Simulation summary

AM05 run on tetragonal TiVMnFe (P4mm), (110) slab, 4.1 Å film (remark: doubtful: it includes the strain energy of another functional's geometry) finished: E_surf = 3.07 J m-2
MACE-MPA-0 (machine-learned potential) run on orthorhombic ordered W0.75Mo0.25 (Cmmm), (010) slab, 4.5 Å film finished: E_surf = 2.98 J m-2
MACE-MPA-0 (machine-learned potential) run on tetragonal Y2Si3N4O3 (P-421m), (100) slab, 11.4 Å film finished: E_surf = 2.23 J m-2
AM05 run on orthorhombic Ga3As2Sb (Imm2), (010) slab, 18.8 Å film (remark: doubtful: it includes the strain energy of another functional's geometry) finished: E_surf = 0.62 J m-2
PBE run on rock-salt HfN (Fm-3m), (001) surface, 4.5 Å film (remark: doubtful: it includes the strain energy of another functional's geometry) finished: E_surf = 1.59 J m-2
PET-OMat-S (machine-learned potential) run on Al3AsSb2 (Imm2), (010) surface, 19.0 Å film finished: E_surf = 0.54 J m-2
LDA run on L21 TiRu2Al, (110) slab, 4.3 Å film (remark: doubtful: it includes the strain energy of another functional's geometry) finished: E_surf = 2.72 J m-2
r²SCAN run on rhombohedral ordered CdS0.8Se0.2 (R3m), (11-20) slab, 6.2 Å film finished: E_surf = 0.47 J m-2
revTPSS run on argutite (GeO2), (001) slab, 5.8 Å film (remark: doubtful: it includes the strain energy of another functional's geometry) finished: E_surf = 1.26 J m-2
SevenNet-0 (machine-learned potential) run on orthorhombic ordered CuCl0.5Br0.5 (Pmc21), (010) slab, 13.2 Å film finished: E_surf = -0.04 J m-2
PBEsol run on orthorhombic ordered Hf0.5Ti0.5Si2 (F222), (110) slab, 6.3 Å film finished: E_surf = 2.37 J m-2
SevenNet-0 (machine-learned potential) run on trigonal CuGaS2 (P3m1), (11-20) slab, 5.6 Å film finished: E_surf = 0.26 J m-2
PBEsol run on orthorhombic W2MoSi6 (C222), (001) slab, 19.8 Å film finished: E_surf = 2.25 J m-2
LDA run on rhombohedral InGaAsBi (R3m), (11-20) slab, 13.2 Å film (remark: doubtful: it includes the strain energy of another functional's geometry) finished: E_surf = 0.54 J m-2
r²SCAN run on orthorhombic MoSi2C3 (Imm2), (010) slab, 14.4 Å film (remark: doubtful: it includes the strain energy of another functional's geometry) finished: E_surf = 1.73 J m-2
PBEsol run on trigonal KTlCl2 (P-3m1), (10-10) slab, 15.0 Å film finished: E_surf = 0.15 J m-2